{"formula": "bare W(110) versus amorphous Si3N4 with 4.3 NH2 and 4.3 NH per nm²", "case": "initial uptake of HfCl4 after the inhibitor (dimethylamino)dimethyl(octyl)silane (100 Pa; a full layer wherever it stays), precursor partial pressure 10 Pa", "xc": "transition-state theory on r2SCAN+rVV10 (no better than guessing on published processes)", "remark": "this method missed its lab check on sticking probabilities; first steps on ideal surfaces, not a film's selectivity; one patch of a glass that a learned potential made; the slab has a lower form; this approach missed its lab check on selectivity; uptake on Si3N4 may be too high; uptake on W(110) is rough", "log10 of the ratio of the uptake rate on W(110) to that on Si3N4 at 150 °C": -6.4, "log10 of the ratio of the uptake rate on W(110) to that on Si3N4 at 250 °C": -6.0, "log10 of the ratio of the uptake rate on W(110) to that on Si3N4 at 350 °C": -6.4}